| compound | case | theory | remark | result |
|---|---|---|---|---|
| proton dissociation step [VO(H2O)5]^2+ <=> [VO(OH)(H2O)4]^+ + H^+ in water | - | PBE0-D3(BJ)/SMD//B3LYP-D4 with 12 explicit outer waters | the same calculation in ωB97M-V/SMD missed its lab check; the method's mean absolute error on like measurements is 2.2 log units; a structure keeps a stray imaginary mode | pK_a at 25 °C 1.9 |
| H⁺ release from aqueous [Mn(H2PO4)(H2O)5]⁺ to form dissolved [Mn(HPO4)(H2O)5] | ligand, in any protonation state: phosphate | LC-ωPBE-D3(BJ)/SMD//B3LYP-D4 with no outer waters and a literature proton hydration energy | the same calculation in ωB97M-V/SMD missed its lab check; the method's mean absolute error on like measurements is 4.1 log units | pK_a at 25 °C 7.0 |
| loss of H⁺ from the neutral complex [SnF2(H2O)] to give [SnF2(OH)]⁻ in water | - | LC-ωPBE-D3(BJ)/SMD//B3LYP-D4 with no outer waters and a literature proton hydration energy | the same calculation in ωB97M-V/SMD missed its lab check; the method's mean absolute error on like measurements is 4.1 log units | pK_a at 25 °C 6.3 |
| the aqueous equilibrium [Ti(C2H3O2)(OH)3(H2O)] + H2O ⇌ [TiO(C2H3O2)(OH)2(H2O)2]⁻ + H⁺ | ligand, in any protonation state: acetate | r2SCAN-D4/SMD//B3LYP-D4 with no outer waters and a literature proton hydration energy | the same calculation in ωB97M-V/SMD missed its lab check; the method's mean absolute error on like measurements is 4.0 log units | pK_a at 25 °C 9.7 |
| solution-phase equilibrium [VO2(C2H4O2)(H2O)3]⁺ ⇄ [VO(C2H3O2)(OH)2(H2O)] + H⁺ + H2O (solvent: water) | ligand, in any protonation state: acetate | ωB97M-V/SMD//B3LYP-D4 with 12 explicit outer waters plus a DLPNO-CCSD(T) correction found without them | the same calculation in ωB97M-V/SMD missed its lab check; the method's mean absolute error on like measurements is 1.9 log units | pK_a at 25 °C 7.8 |
| the aqueous equilibrium [Cu(OH)(H2O)5]²⁺ ⇌ [CuO(H2O)4]⁺ + H2O + H⁺ | - | ωB97M-V/SMD//B3LYP-D4 with no outer waters and a literature proton hydration energy | this method missed its lab check; the method's mean absolute error on like measurements is 4.1 log units; a ligand is largely a radical, so the oxidation state is only formal | pK_a at 25 °C -4.0; standard Gibbs free energy of reaction at 25 °C -22.7 kJ mol⁻¹ |
| the aqueous equilibrium [Ce(SO4)2(H2O)5] ⇌ [Ce(SO4)2(OH)(H2O)3]⁻ + H2O + H⁺ | ligand, in any protonation state: sulfate | PBE0-D3(BJ)/SMD//B3LYP-D4 with no outer waters and a literature proton hydration energy | the same calculation in ωB97M-V/SMD missed its lab check; the method's mean absolute error on like measurements is 4.1 log units | pK_a at 25 °C -1.0 |
| protolysis of C2H3O2S⁻ in water (C2H3O2S⁻ ⇌ C2H2O2S²⁻ + H⁺) | ligand, in any protonation state: thioglycolate | ωB97M-V/SMD//B3LYP-D4 with 12 explicit outer waters | the method's mean absolute error on like measurements is 1.1 log units | pK_a at 25 °C 7.7; standard Gibbs free energy of reaction at 25 °C 44.0 kJ mol⁻¹ |
| addition of H2O to [SbF2(OH)2]⁻ with loss of H⁺ to form [SbF2(OH)3]²⁻ in aqueous media | - | r2SCAN-D4/SMD//B3LYP-D4 with 12 explicit outer waters | the same calculation in ωB97M-V/SMD missed its lab check; the method's mean absolute error on like measurements is 2.6 log units; a species often fell apart among outer waters | pK_a at 25 °C 10.2 |
| reaction [TeOF(OH)4]⁻(aq) ⇌ [TeO2F(OH)3]²⁻(aq) + H⁺(aq) | - | ωB97M-V/SMD//B3LYP-D4 with no outer waters and a literature proton hydration energy | this method missed its lab check; the method's mean absolute error on like measurements is 4.1 log units | pK_a at 25 °C 13.1; standard Gibbs free energy of reaction at 25 °C 74.6 kJ mol⁻¹ |
| loss of H⁺ from the neutral complex [TaO(C2H4NO2)(OH)2(H2O)] to give [TaO(C2H4NO2)(OH)3]⁻ in water | ligand, in any protonation state: glycinate | ωB97M-V/SMD//B3LYP-D4 with 12 explicit outer waters | this method missed its lab check; the method's mean absolute error on like measurements is 1.6 log units | pK_a at 25 °C 6.4; standard Gibbs free energy of reaction at 25 °C 36.6 kJ mol⁻¹ |
| the aqueous equilibrium [Sc(OH)(H2O)5]²⁺ ⇌ [Sc(OH)2(H2O)4]⁺ + H⁺ | - | DLPNO-CCSD(T)/CBS//B3LYP-D4 plus ωB97M-V/SMD solvation with no outer waters and a literature proton hydration energy | the same calculation in ωB97M-V/SMD missed its lab check; the method's mean absolute error on like measurements is 4.4 log units; a structure keeps a stray imaginary mode | pK_a at 25 °C 5.0 |